First-principles data

## Yb3Mg3Al2Sn (P-62m)
r2SCAN results
G: 29 GPa
E: 71 GPa